Computed values

With ωB97M-V//ωB97X-D3(BJ), we obtain for the gas-phase dissociative ionization e⁻ + RuOCl3 → RuOCl2 + Cl⁺ + 2 e⁻ (remark: not checked against measurements; a ground state's spin is unsure) a thermodynamic threshold energy at 0 K of 15.13 eV.
With r2SCAN+rVV10, we obtain for the clean Rh(100) surface after uptake of 20.9 O atoms/nm² (simulation cell with a 1.15 nm² cross-section parallel to the surface) (remark: a rebuilt layer, which a real surface needn't reach; from a provisional projection; its electronic state is in doubt; r2SCAN+rVV10's magnetism here may be an artefact; this coverage is unstable against its neighbours, or a lower structure was missed) an initial-state average ICOHP of the back bonds to Rh left unbroken, for surface Rh that gains 1 added O neighbours of -1.18 eV and an average back-bond ICOHP to Rh after surface modification (unbroken bonds, surface Rh with 1 added O) of -1.22 eV.
With transition-state theory on ωB97M-V//r2SCAN+rVV10, we obtain for the reaction O-H* + MoO2Cl2 → O-MoO2Cl* + HCl at a full inhibitor layer of (3-aminopropyl)triethoxysilane (bound by APTES + H* → SiC7H18NO2* + C2H6O; 1.4 per nm²), less one molecule per cell, on a-SiO2 slab with 4.1 surface OH per nm² (1.45 nm² supercell, gas pressure 10 Pa) (remark: not checked against measurements; one patch of a glass that a learned potential made; the slab has a lower form; with estimated vibrations) a lg(r_net / s⁻¹) per site, competing pathways excluded, T = 250 °C of -1.1, a lg(r_net / s⁻¹) per site, competing pathways excluded, T = 400 °C of -1.0 and a lg(r_net / s⁻¹) per site, competing pathways excluded, T = 550 °C of -1.0.
Calculations on CaRhSn2 [Cmcm] (r2SCAN structure, axes a < c < b) with r2SCAN + Boltzmann transport with a constant mean free path (remark: not checked against measurements) yield a transverse orbital magnetoresistance Δρ/ρ at Bλ = 100 T nm (averaged over three axes) of 2.1 %, a transverse orbital magnetoresistance Δρ/ρ at Bλ = 1000 T nm (averaged over three axes) of 40 %, a longitudinal orbital MR (three-axis average, field × mean free path = 100 T nm) of 0.66 % and a longitudinal orbital MR (three-axis average, field × mean free path = 1000 T nm) of 11 %.
With r2SCAN+rVV10, we obtain for a vacancy of S beside a vacancy of S in the same plane in free-standing monolayer 2H-WS2 (remark: not checked against measurements) an E_bind (neutral pair from neutral constituents, positive means attraction) of 0.01 eV.
Calculations on a Ga atom (bonded to 4 O; 3.27 Å from the defect) at an O vacancy holding one H (charge +1; as H on metal; the missing O was bonded to 1 In, 2 Ga and 1 Zn; nearest metals Ga at 1.7 Å, In at 2.5 Å, Ga at 2.6 Å, Zn at 2.7 Å and Ga at 3.4 Å) in amorphous InGaZnO4 of low density (5.53 g/cm³) with DFT-r2SCAN (remark: such values missed their lab check; a learned potential made the glass) yield a C_Q(⁷¹Ga) of -16.3 MHz and an EFG tensor asymmetry of 0.65.
With DFT-HSE06, we obtain for cadmium on a lattice site in Si (minimum-energy configuration at every charge state) (remark: the spin is unsure) a defect level E(0/-1) − E_v, hydrostatic strain with ΔV/V₀ = -1.5% of 0.483 eV, a defect level E(0/-1) − E_v, hydrostatic strain with ΔV/V₀ = +1.5% of 0.492 eV, a (0/-1) transition level above the valence band maximum under -2% biaxial (001) in-plane strain, for the lowest-energy orientation of 0.453 eV, a (0/-1) transition level above the valence band maximum under +2% biaxial (001) in-plane strain, for the lowest-energy orientation of 0.322 eV, a (0/-1) charge transition level above the VBM at -1% strain under uniaxial stress along [110], most favorable defect orientation of 0.395 eV and a (0/-1) charge transition level above the VBM at +1% strain under uniaxial stress along [110], most favorable defect orientation of 0.478 eV.
With scalar-relativistic CCSD(T), we obtain for the Ca–Lu pair (neutral atoms, isolated) (different orbitals for different spins, lowest state found) (remark: unlike r2SCAN's) a number of excess majority-spin electrons at a distance of 0.6 Å of 1 and a number of excess majority-spin electrons at a distance of 2.8 Å of 3.